Formula	System	Functional	Remark	Energy difference ΔE with respect to the I4/m phase [meV atom⁻¹]
cubic PZO	started as Pmmm	DFT (PBEsol)	doubtful: it includes the strain energy of another functional's geometry	-11.20
cubic PTO	started as Pmmm	r2SCAN meta-GGA	doubtful: it includes the strain energy of another functional's geometry	27.79
cubic double perovskite WCdSr2O6	-	PET-OMat-S (machine-learned potential)	-	56.41
CaCl2-type vanadium dioxide	-	PBE+D2	doubtful: it includes the strain energy of another functional's geometry	-75.07